Calculated properties

r²SCAN gives Ca3PdP2 (Pnma, orthorhombic) a formation energy from the elements of -1.2 eV/atom. r²SCAN gives Sc2CuN (R-3m, rhombohedral) an atomic volume of 15 A^3/atom. r²SCAN+rVV10 predicts that K5Re(CN)6 (C2/m, monoclinic) has a compression modulus of 35 GPa. r²SCAN predicts that the (11-20) face of perovskite lanthanum tungsten nitride has an E_vac − E_VBM of 5.4 eV. r²SCAN gives sodium tetrachlorobismuthate (NaBiCl4) (P2_1/c, monoclinic) a calculated min. direct gap of 2.95 eV. r²SCAN+rVV10 predicts that RbNaIn2Te4 (P4/mcc, tetragonal) has a volumetric mass density of 5.30 g/cm3, a formation energy ΔEcp relative to the most competing phases of 3 meV per atom and an E_coh per atom of 2.97 eV/atom. r²SCAN predicts that rubidium niobate (RbNbO3) (R3m, rhombohedral) has an optical permittivity ε_opt of 4.68, a min. optical phonon freq. (Γ point) of 164 cm⁻¹, a maximum zone-center phonon frequency with LO-TO splitting of 782 cm⁻¹ and a mean infrared-active phonon frequency of 320 cm⁻¹. GGA-PBEsol predicts that the (021) face of MgPtBe2 (Cmcm, orthorhombic) has a work function φ of 3.9 eV.